Simulation summary

Within r2SCAN, monoclinic Ba2Pd6GeBi (space group C2/m) is found to have a mean atoms-in-molecules (AIM) basin volume for Ba of 27.3 Å³, a mean atoms-in-molecules (AIM) basin volume for Pd of 22.4 Å³, a mean atoms-in-molecules (AIM) basin volume for Ge of 17.1 Å³ and a mean atoms-in-molecules (AIM) basin volume for Bi of 29.4 Å³.